Computed values

We ran DFT-PBE on Mg2Sn2As3 (space group No. 160) (remark: without LO-TO splitting) and found that its ω_max(Γ) is 217 cm-1. We ran MACE-MPA-0+D3(BJ) (machine-learned potential) on Mg2Ge3O8 (space group No. 12) (remark: without LO-TO splitting) and found that its ω_max(Γ) is 728 cm-1. When TaW6 (space group No. 12) is calculated with EAM (force field) (remark: without LO-TO splitting), the ω_max(Γ) is 217 cm-1. We ran SevenNet-l3i5 (machine-learned potential) on IrSnO4 (space group Cmmm) (remark: without LO-TO splitting) and found that its ω_max(Γ) is 740 cm-1. When CdHg2Zn2Te5 (space group No. 8) is calculated with PET-OMat-S (machine-learned potential) (remark: without LO-TO splitting), the ω_max(Γ) is 165 cm-1. We ran SevenNet-l3i5 (machine-learned potential) on TiNbSi2 (space group No. 71) (remark: without LO-TO splitting) and found that its ω_max(Γ) is 335 cm-1. When AgCuCl2 (space group P3m1) is calculated with SevenNet-0 (machine-learned potential) (remark: without LO-TO splitting), the ω_max(Γ) is 253 cm-1. We ran DFT (LDA) on Pb3S2Se (space group No. 164) (remark: without LO-TO splitting) and found that its ω_max(Γ) is 233 cm-1.